DFT results

At the r2SCAN + dilute-defect thermodynamics level, a Nbᵢ center in niobium disilicide (NbSi₂) in P6₂22, No. 180 (remark: not checked against measurements) shows an effective defect formation energy in the stoichiometric compound at low temperature of 5.89 eV. According to r2SCAN ΔSCF, the (Bi_Si + Zn_Si) complex in diamond cubic silicon (charge -1, atom: Zn with 3 Si at 2.32 Å and 1 Bi at 2.65 Å, part of the defect) (remark: such values missed their lab check, which had only other elements; one k-point can split like atoms by about 0.3 eV) has a Zn 2p XPS chemical shift vs. Zn on the Si site (q = -2) of 0.66 eV, an initial-state component of the Zn 2p XPS chemical shift, referenced to zinc substituting for silicon in the -2 charge state of 0.49 eV and a core-hole screening contribution to the Zn 2p binding-energy shift with respect to substitutional Zn_Si with charge -2 of 0.17 eV. According to PBE0-D3(BJ)//ωB97X-D3(BJ), the gas-phase dissociative ionization e⁻ + tBu-amd → (CH3)2CNC(CH3)NC(CH3)3⁺ + CH3 + 2 e⁻ (parent molecule: the neutral radical of the N,N'-di-tert-butylacetamidinato ligand) (remark: not checked against measurements) has a thermodynamic energy threshold E_thr at 0 K of 8.23 eV. At the r2SCAN meta-GGA level, cleavage along the (100) plane of titanium carbide (TiC) in Fm-3m, No. 225 (titanium and carbon in the top layer of each fracture surface, split between planes spaced 2.16 Å apart) shows an areal density of broken bonds of 21.4 per nm² and a longitudinal elastic constant normal to the plane of 531 GPa. According to HISS, substitutional Sb at a Si dangling-bond site back-bonded to three N atoms near the SiO₂/Si₃N₄ interface (6.8 Å into the a-Si₃N₄ from interface 1) (remark: one site in one model; shallow levels aren't counted; the defect moves or rebonds away from this site) has a stable charge state at the VBM of amorphous Si₃N₄ of 1 e and a q(EF = E_CBM), a-Si₃N₄ of -2 e. According to optB88-vdW//rev-vdW-DF2, the surface reaction CH₂CCHC(CH₂)O* → CH₂CCHCCH₂* + O* on the Si-terminated PtSi(011) surface (axes b < a < c) (remark: the same calculation in rev-vdW-DF2 missed its lab check) has a forward activation barrier from the adsorbed reactant of 1.70 eV. At the r2SCAN with HSE06 band edges level, Ir on Si's site in zinc-blende GeSi in F-43m (with the pure elements as reservoirs) (remark: not checked against measurements) shows a defect formation energy at mid-gap of 1.13 eV and a q minimizing the formation energy E_f(q) at EF = Eg/2 above the VBM of 0.00 e. At the ωB97M-V/SMD//B3LYP-D4 level, the first intermediate in the aqueous cleavage of the Si-N bond of SiH2(NH2)-NHSiH3 (a cluster model of hydrogen-rich nitride or polysilazane) by HF2⁻ (3 further explicit waters, etchant at 1 mol/L, associative path; at this point: adduct) shows a Si-N Wiberg bond order (bond to the leaving group) of 0.76, an intrinsic atomic orbital (IAO) charge on the Si center of 1.31 e, an IAO partial charge of the leaving nitrogen atom of -1.18 e and a Wiberg bond order (WBO) of the new silicon–fluorine bond of 0.45. According to r2SCAN ΔSCF on r2SCAN+rVV10 geometries, a C atom (in C3H8N; bonded to 3 H and N) of the adsorbed product of the step Hf(NEtMe)4 → Hf(NEtMe)3* + NEtMe* on bare (-111) surface of monoclinic ZrO₂ (at a coverage of 0.75/nm²) (remark: not checked against measurements; the product may have lower forms) has a C 1s BE shift with respect to C attached to 3 H and one N in gas-phase tetrakis(ethylmethylamino)hafnium of -0.68 eV, a C 1s binding energy shift excluding final-state screening, with respect to C bonded to 3 H and N in gas-phase TEMAHf of 0.47 eV and a C 1s final-state shift vs. C bonded to 3 H and N in TEMAHf vapor of -1.15 eV. At the ωB97M-V//ωB97X-D3(BJ) level, gaseous Co(CO)(NO)(CNMe) (name: carbonyl(methyl isocyanide)(nitrosyl)cobalt) (remark: spin-contaminated) shows a Co 3d weight in the excess-electron MO of the relaxed anion of 88 %, a Co 4s weight in the excess-electron MO of the relaxed anion of 10 % and a root-mean-square radius of the excess electron's orbital at the optimized anion geometry of 1.0 Å. At the rev-vdW-DF2 with HSE06 band edges level, a Bᵢ center in wurtzite cadmium selenide (chemical potentials referenced to the elemental phases) (remark: a lower state may be missing; not checked against measurements) shows a defect formation energy at mid-gap of 2.84 eV and a q minimizing the formation energy E_f(q) at EF = Eg/2 above the VBM of 3 e. At the HSE06 hybrid DFT level, the lutetium germanide LuGe₂ in Cmcm, No. 63 (r2SCAN-optimized geometry with lattice parameters c < a < b) shows a ballistic conductance per unit area across the (001) plane of 0.718 ×10¹⁵ S/m², a ballistic conductance per unit area across the (100) plane of 0.610 ×10¹⁵ S/m², a ballistic conductance per unit area across the (010) plane of 0.386 ×10¹⁵ S/m², a ballistic conductance per unit area across the (110) plane of 0.603 ×10¹⁵ S/m², a ballistic conductance per unit area across the (101) plane of 0.641 ×10¹⁵ S/m² and a ballistic conductance per unit area across the (011) plane of 0.707 ×10¹⁵ S/m². According to r2SCAN on HSE06 geometries, the (O_C + Hᵢ) complex in 4H-silicon carbide in P6₃mc, No. 186 (4H polytype, charge 0, spin 1/2, on the quasi-cubic site of C, about C1 symmetry, nucleus: Si with 4 C at 1.88 to 1.89 Å, 3.05 Å from the atom with the most spin) (remark: this charge is never the stable one; rough, as it's sensitive to the k-mesh; the isotropic part lacks core polarization) has an isotropic HFCC of ²⁹Si of -33.6 MHz and an anisotropic ²⁹Si hyperfine constant b (A∥ = a + 2b) of -0.72 MHz. According to HSE06 on r2SCAN geometries, an In atom (neighbours O at 2.10, 2.11, 2.21, 2.23 and 2.36 Å; nearest metal Ga at 3.10 Å; 1.71 Å from the defect) at an O vacancy (charge +1; the missing O was bonded to 2 In and 1 Ga; nearest metals In at 1.7 Å, Ga at 2.0 Å, In at 2.3 Å, In at 3.0 Å and In at 3.4 Å) in amorphous multicomponent oxide with In, Ga and Zn cations in a mole ratio of 3:1:1 (remark: a learned potential made the glass; it may ionize in a larger cell; this form is never the stable one in HSE06) has a spin-up minus spin-down s-electron count in the atomic PAW sphere of 0.063 electrons, a p component of the local spin magnetization in the PAW sphere of 0.041 electrons and a d spin density integrated over the atom's PAW sphere of 0.006 electrons. At the HSE06 hybrid DFT level, a Cr_Zn center in zincite (zinc oxide) (charge +2, spin 1, about C3v symmetry, nucleus: Cr with 4 O at 1.78 to 1.79 Å, part of the defect and with the most spin) (remark: not checked against measurements) shows a chromium-53 nuclear quadrupole coupling constant (NQCC) of -0.29 MHz. According to transition-state theory on rev-vdW-DF2//r2SCAN+rVV10, the reaction Si(nPr)(OMe)3 → C6H15O3Si* + H* (by C-H scission; Si(nPr)(OMe)3 = trimethoxy(propyl)silane) on clean (110) surface of tungsten (in-plane cell area 1.13 nm², pressure of the gas 10 Pa) (remark: this method missed its lab check on sticking probabilities; the adsorbed molecule has a nearly broken bond; with estimated vibrations) has an activation energy for reaction out of the adsorbed state from the Arrhenius equation at 250 °C of 0.43 eV and a log k (base 10, k in s⁻¹) for the surface reaction from the adsorbed state at 250 °C of 9.4.